{"compound": "α-cristobalite SiO₂(101) surface with 4.9 single silanol groups per nm²", "system": "band of the O-H stretch of hydrogen-bonded OH bonded to Si (one mode per cell) at the reacting site before the step Hf-O-H* + Hf(NMe2)4 → Hf-O-Hf(NMe2)3* + HNMe2 (earlier: HfCl4 binds at O-H and loses Cl as HCl, then H2O replaces the grafted group's Cl with OH, releasing HCl (three times)), slab model with a cell area of 1.6 nm²", "method": "r²SCAN+rVV10", "remark": "such values missed their lab check in r2SCAN+rVV10; rough for a hydrogen-bonded group", "anharmonic wavenumber ν̃_anh (Morse approximation) [cm-1]": 3090}
{"compound": "β-phase Si₃N₄ (0001) surface with areal densities of 6.0 NH₂/nm² and 6.0 NH/nm²", "system": "band of the antisymmetric N-H stretch of weakly hydrogen-bonded NH2 bonded to Hf and Si (mixed with the N-H stretch of weakly hydrogen-bonded NH bonded to two Si; one mode per cell) at the reacting site after the step N-H* + Hf(NMe2)4 → N-Hf(NMe2)3* + HNMe2, slab model with a cell area of 1.5 nm²", "method": "r²SCAN+rVV10", "remark": "such values missed their lab check in r2SCAN+rVV10; the product may have lower forms; rough for a hydrogen-bonded group", "anharmonic wavenumber ν̃_anh (Morse approximation) [cm-1]": 3369}
{"compound": "OH-terminated 4H-SiC(0001) (one OH per surface Si atom)", "system": "band of the O-H stretch of hydrogen-bonded OH bonded to Si (11 modes per cell) at the reacting site before the step O-H* + HfCl4 → O-HfCl3* + HCl, slab model with a cell area of 1.0 nm²", "method": "r²SCAN+rVV10", "remark": "an idealized termination; rough for a hydrogen-bonded group", "anharmonic wavenumber ν̃_anh (Morse approximation) [cm-1]": 3441}